DFT results

The (101) facet of Rb$_2$TeCl$_6$ in I4/m, tetragonal (t$_{film}$ = 11.8 Å) was studied in mBEEF, where its ionization potential equals 6.67 eV.
Within r2SCAN meta-GGA, the (001) facet of monoclinic NaSbS$_2$ (t$_{film}$ = 14.2 Å) is found to have an ionization potential of 4.87 eV.
Within r2SCAN meta-GGA, the (001) facet of YAP (YAlO$_3$) (t$_{film}$ = 5.2 Å) is found to have an ionization potential of 5.79 eV.
Within rVV10, a nanosheet of HfZrS$_3$Se in C2/m, monoclinic (5L) is found to have an ionization potential of 6.15 eV.
The (010) facet of InAuZrTe$_3$ in P2$_1$/m, monoclinic (t$_{film}$ = 4.1 Å) was studied in r2SCAN meta-GGA, where its ionization potential equals 5.57 eV.
Within vdW-DF3-opt2, the (100) facet of LiBa$_2$AlS$_4$ in P2$_1$/m, monoclinic (t$_{film}$ = 13.7 Å) is found to have an ionization potential of 5.42 eV.
A thin film exposing the (010) face of FrLi$_2$As (roughly 14 angstroms thick, using the ordered phase's crystallographic axes, outermost lithium atoms replaced by indium) was studied in HSEsol, where its ionization potential equals 4.09 eV.
The (11-20) facet of Ga$_4$NP$_2$As in P3m1, trigonal (t$_{film}$ = 5.6 Å) was studied in DFT-LDA, where its ionization potential equals 5.52 eV.
A nanosheet of W$_3$Mo$_2$S$_{10}$ in Cm, monoclinic (2L) was studied in HSE06+D3(BJ) (remark: doubtful), where its ionization potential equals 5.75 eV.
The (110) facet of Cu$_2$O in Cmcm, orthorhombic (t$_{film}$ = 13.1 Å) was studied in GGA-PBEsol, where its ionization potential equals 5.48 eV. Experiment gives Cu2O (Pn-3m) an ionisation energy of 5.4 eV.
A nanosheet of MnS$_2$O$_6$F$_2$ in P-3, trigonal (1 ML) was studied in HISS, where its ionization potential equals 8.69 eV.
Within LAK, a neutral Sn-on-Se antisite defect (Sn$_{\mathrm{Se}}$) (site 2 of 2) in a sheet of Sn$_3$S$_2$Se$_4$ (simulation box of 27 atoms) (remark: doubtful) is found to have an ionization potential of 5.35 eV.
The (11-20) facet of InGa$_4$P$_5$ in R3m, rhombohedral (t$_{film}$ = 3.9 Å) was studied in DFT-LDA, where its ionization potential equals 5.75 eV.
Within r2SCAN meta-GGA, the (010) facet of ScPdP in Pnma, orthorhombic (t$_{film}$ = 7.6 Å) is found to have an ionization potential of 4.19 eV.
The (001) surface of BaSn2O3 in Imma (10.3 Å film) was studied in LAK, where its ionization potential equals 4.45 eV.
The (010) facet of CdGePAs in Cc, monoclinic (t$_{film}$ = 8.2 Å) was studied in r2SCAN meta-GGA, where its ionization potential equals 5.36 eV.
Within r2SCAN meta-GGA, the (001) facet of Ca$_2$MnN$_3$ in P-1, triclinic (t$_{film}$ = 5.8 Å) is found to have an ionization potential of 3.12 eV.
A nanosheet of Y$_2$GeCl$_2$ in R-3m, rhombohedral (1 ML) was studied in DFT-LDA, where its ionization potential equals 4.59 eV.
The (110) facet of Ag$_2$PbBr$_4$ in C2/m, monoclinic (t$_{film}$ = 12.7 Å) was studied in HSE03, where its ionization potential equals 6.80 eV.
The (100) facet of Pb$_2$Sn$_2$S$_3$Te in P-1, triclinic (t$_{film}$ = 20.7 Å) was studied in r2SCAN meta-GGA (remark: doubtful: the cells may differ in a second way, such as a distortion that only some of them made, so their differences needn't come from the stated change), where its ionization potential equals 4.48 eV.
Within HISS, the (100) facet of Cs$_2$SbOF$_5$ in I4mm, tetragonal (t$_{film}$ = 12.6 Å) is found to have an ionization potential of 7.84 eV.
The (100) surface of In4PAs2Sb in I-42m (12.3 Å film) was studied in DFT-LDA, where its ionization potential equals 4.67 eV.
Within GGA-PBEsol, the (11-20) facet of KNCO in R3m, rhombohedral (t$_{film}$ = 10.4 Å) is found to have an ionization potential of 5.56 eV.
A neutral Ge-on-I antisite defect (Ge$_{\mathrm{I}}$) (next to 1 Ge and 2 Sr) in a sheet of SrGe$_2$I$_6$ (simulation box of 27 atoms) was studied in GGA-PBEsol, where its ionization potential equals 5.16 eV.
A nanosheet of Mo$_2$S$_3$Te in P2/m, monoclinic (3L) was studied in DFT-LDA (remark: doubtful), where its ionization potential equals 5.61 eV.
Within r2SCAN meta-GGA, a thin film exposing the (010) face of MgHgS$_2$ (roughly 9 angstroms thick, using the ordered phase's crystallographic axes, outermost mercury atoms replaced by lead) is found to have an ionization potential of 6.48 eV.
A nanosheet of Al$_2$B$_4$N$_5$P in R3, rhombohedral (1 ML) was studied in HSE06+D3 (remark: doubtful), where its ionization potential equals 6.08 eV.
Within HSE06 hybrid DFT, a nanosheet of InCrS$_3$ in Cmc2$_1$, orthorhombic (1 ML) is found to have an ionization potential of 6.88 eV.
The (11-20) surface of CaAuAs in P63mc (11.0 Å film) was studied in DFT-LDA, where its ionization potential equals 4.28 eV.
Within HSE06 hybrid DFT, the (110) facet of HfS in I4$_1$md, tetragonal (t$_{film}$ = 17.9 Å) is found to have an ionization potential of 2.96 eV.
Within r2SCAN meta-GGA, the (11-20) facet of CsRb$_4$I$_5$ in R-3m, rhombohedral (t$_{film}$ = 5.2 Å) is found to have an ionization potential of 5.64 eV.
The (010) surface of Si2CGe in Cm (8.3 Å film) was studied in HSE06 hybrid DFT (remark: doubtful: this k-mesh is coarse for a metal), where its ionization potential equals 4.97 eV.